Calculated properties

| Compound | Space group | System | Theory | Result |
|---|---|---|---|---|
| La4GaSi3 | Pmm2 | - | r2SCAN | ΔE$_f$ -0.79 eV atom⁻¹ |
| Ge1 Rh2 | Pnma, #62 | - | r2SCAN | net spin moment 0.00 μB per atom |
| Cu3 La2 Pt4 | Cmce, #64 | (041) surface | r2SCAN | specific surface energy 1.22 J m⁻² |
| delta′-Ti$_2$N | - | - | r2SCAN | electrical resistivity due to phonon scattering at 300 K in the direction of highest conductivity (r²SCAN plus any spin-orbit coupling correction) 35.32 μΩ·cm |
| Cd1 Cs1 Lu1 Te3 | Cmcm, #63 | - | Boltzmann equation in r2SCAN+rVV10 | relative coherence contribution to the lattice thermal conductivity at 300 K (dispersion-corrected r2SCAN) 6.37 %; lattice thermal conductivity anisotropy ratio κ$_{max}$/κ$_{min}$ at 300 K (BTE, r2SCAN) 3.53; lattice contribution to the thermal conductivity along the least conducting axis at 300 K, calculated by solving the BTE with the r²SCAN functional 0.47 W/mK; mean relative phonon linewidth at 300 K (dispersion-corrected r2SCAN) 2.0 %; direction-averaged lattice contribution to the thermal conductivity at 300 K from Boltzmann transport theory at the r2SCAN level 1.11 W/mK |
| Cd1 Ga1 P1 S1 | R3m, #160 | - | HSE06 | calculated band gap 2.13 eV |
| H1 I2 La1 | P6$_3$/mmc, #194 | - | Boltzmann equation in r2SCAN+rVV10 | Wigner coherence term as a fraction of the total lattice thermal conductivity at 300 K (r2SCAN, Boltzmann transport) 0.62 %; lattice thermal conductivity anisotropy ratio κ$_{max}$/κ$_{min}$ at 300 K (BTE, r2SCAN) 6.53; vdW-corrected r2SCAN phonon thermal conductivity κ$_{ph}$ in the direction of poorest heat conduction at 300 K 1.14 W/mK; mean relative phonon linewidth at 300 K (dispersion-corrected r2SCAN) 1.3 %; direction-averaged lattice contribution to the thermal conductivity at 300 K from Boltzmann transport theory at the r2SCAN level 5.34 W/mK |
| MgSnP2 | I-42d | - | HSE06 | calculated band gap 2.13 eV |